Calculated properties

We ran r²SCAN+rVV10 on a substitutional Au impurity at the Sn site (Au_{Sn}) in 2H-tin disulfide (P-3m1) (site fraction 1/9) and found that its lattice parameter a is 3.668 Å, its c is 5.861 Å, its mean distance between the dopant and its 6 nearest neighbours is 2.525 Å and its relative variation of the volume per atom is -1.913 %.
When the neutral B interstitial (B_{i}) in Pb2Pd3Te2 (Pmmn) (calculated in a cell of 28 atoms) is calculated with HSE, the N(E) within ~0.4 eV of E_F is 0.264 states/eV per atom.
When Ga2SeSTe (Cc) is calculated with SevenNet-0 (machine-learned potential), the average volume per atom is 28.8 Å³/atom.
We ran r²SCAN on Ir4Mn(110) (I4/m) (d_slab = 4.2 Å) (remark: not the ground state) and found that its N(E) within ~0.2 eV of E_F is 1.164 states/eV per atom, its spin polarization ratio near the Fermi energy is 26.31 % and its maximum site-projected spin moment is 3.638 Bohr magnetons.
When a neutral La vacancy (next to 6 Se) in La3Se2S (P-3m1) (24-atom cell, from the pure elements) is calculated with MACE-MPA-0 (machine-learned potential), the energy of formation is 1.97 eV.
When Sn2V4Nb3(11-20) (P-3m1) (d_slab = 9.0 Å) is calculated with HSE, the computed energy gap is 0.00 eV.
We ran HSE on a neutral Mg-on-Ag antisite (site 4 of 5) in Mg3Ag12Al (P4/mmm) (32-atom cell, from the pure elements) (remark: doubtful: it includes the strain energy of another functional's geometry) and found that its energy of formation is -0.02 eV.
When ordered CdS0.5Se0.5 (Cm) is calculated with GGA-PBEsol, the computed largest gap near E_F is 0.746 eV and the computed ε(lowest unoccupied) − ε(highest occupied) is 0.746 eV.
We ran PET-OMat-S (machine-learned potential) on the (101) surface of BaPbCl4 (P4/mmm) (16.3 Å film) and found that its specific surface energy is 0.14 J/m².
We ran optPBE-vdW on Pt4BaSi4 (I4/m) and found that its computed energy gap is 0.00 eV.
We ran GGA-PBEsol on Ge substituting for Sb (site 1 of 3) in Ba2AgZn3Sb4 (C222) (1 in 12) and found that its substitution energy E_sub is 0.09 eV.
We ran LAK on a substitutional C impurity at the N site (C_{N}) (next to 3 V and 3 Zr) in VTiZrN3 (P3m1) (with 16.7% carbon) and found that its N(E) within ~0.4 eV of E_F is 0.465 states/eV per atom.
When a substitutional Sn impurity at the Sb site (Sn_{Sb}) in BiSbAs2 (R3m) (site fraction 1/7) is calculated with r²SCAN+D3(BJ), the substitution energy E_sub is -0.27 eV.
When SnIr2U2(100) (P4/mbm) (d_slab = 11.4 Å) is calculated with rVV10, the total magnetic moment per atom is 0.71 Bohr magnetons per atom.
We ran DFT-LDA on a substitutional Na impurity at the Ti site (Na_{Ti}) in 1T-titanium disulfide (site fraction 1/9) (remark: doubtful: it includes the strain energy of another functional's geometry) and found that its substitution energy E_sub is 5.10 eV.
We ran HSE on ordered Mg0.125Zn0.875O (R3m) and found that its computed largest gap near E_F is 2.537 eV and its computed ε(lowest unoccupied) − ε(highest occupied) is 2.537 eV.
When rock-salt lead selenide (Fm-3m) is calculated with r²SCAN+rVV10, the lattice parameter a is 6.148 Å. When it is measured, a = 6.147 Å (300 K).
We ran HSE on NiRh2(010) (Pmmn) (d_slab = 9.2 Å) (remark: doubtful: it includes the strain energy of another functional's geometry) and found that its specific surface energy is 2.03 J/m².
We ran optB88-vdW on AuTlI6(110) (C2/m) (d_slab = 12.9 Å) and found that its computed energy gap is 0.99 eV.
When a (0001)-oriented film of PdRh (~9 Å thick ({0001} of the parent hexagonal lattice), outermost Pd replaced by Au) is calculated with GGA-PBEsol, the average nearest-neighbour interatomic distance is 2.662 Å.
We ran DFT-LDA on Pb substituting for Sn in Li2Sn2Se3 (P-1) (1 in 10) (remark: doubtful: it includes the strain energy of another functional's geometry) and found that its substitution energy E_sub is -0.01 eV.
When IrMn2Hf3(110) (P4/mmm) (d_slab = 8.9 Å) is calculated with PET-OMat-S (machine-learned potential), the specific surface energy is 1.89 J/m².
We ran GGA-PBEsol on BiSc2SbO8(100) (Cmmm) (d_slab = 10.0 Å) and found that its electron work function is 7.26 eV.
We ran r²SCAN on neutral interstitial Sr (Sr_{i}) in AgSr5O6 (C2/m) (calculated in a cell of 36 atoms) (remark: doubtful: a label or description may not fit the structure that was computed) and found that its N(E) within ~0.4 eV of E_F is 0.234 states/eV per atom.